DFT results

HSE06 ΔSCF on r2SCAN+rVV10 geometries run on aminated monoclinic HfO2(001) (bridging NH2: 3.8 nm⁻², bridging OH: 3.8 nm⁻²), Si atom (in C3H9Si; bonded to 3 C, and to N of the surface) of reacted SiMe3Cl (split into C3H9Si (on N) and Cl (on Hf)), adsorbate coverage of 0.95 per nm² (remark: not checked against measurements; the surface is metastable, as it has a lower form; other products may be lower) finished: Si 2p3/2 photoelectron line shift in binding energy, with Si coordinated to 3 C and one Cl in TMCS vapor set to zero = -1.40 eV
HSE06 ΔSCF on r2SCAN+rVV10 geometries run on low-cristobalite SiO2 (101) facet terminated by single silanols at 4.9/nm², Si atom (in C5H13OSi; bonded to O and 2 C, and to O of the surface) of the adsorbed product of the step O-SiMe2(NMe2)* + iPrOH → O-SiMe2(OiPr)* + HNMe2 (earlier: SiMe2(NMe2)2 binds at O-H and loses NMe2 as HNMe2), adsorbate coverage of 0.61 per nm² (remark: not checked against measurements; the product may have lower forms) finished: Si 2p3/2 core-electron binding energy shift (ΔCEBE) relative to Si attached to 2 N and 2 C in gaseous (Me2N)2SiMe2 = 1.63 eV